compound  space group  system  experiment  functional  result
wurtzite ZnS  P63mc  +1% uniaxial strain along [0001], other dimensions held  -  PET-OMat-S (machine-learned potential)  minimum optical phonon frequency ω_min at the Γ point (imaginary modes negative) 76.89 cm⁻¹
wurtzite aluminum nitride  -  under biaxial strain of +1% in the (0001) plane  unstrained AlN (P63mc): thermal conductivity 180 W/(m K) (ceramic, sintered), thermal conductivity 170 W/(m K) (manufacturer's data); unstrained AlN (wurtzite, P63mc): thermal conductivity 2.5 W/(cm K) (single crystal, 300 K)  GGA-PBEsol  minimum optical phonon frequency ω_min at the Γ point (imaginary modes negative) 237.3 cm⁻¹; Tr(κL)/3 at 300 K 281.2 W/m-K; κph(300 K) perpendicular to the c axis 289.4 W/m-K; lattice thermal conductivity κL along c at 300 K 264.8 W/m-K; isotopically pure lattice thermal conductivity κ_pure at 300 K, averaged over x, y and z 281.5 W/m-K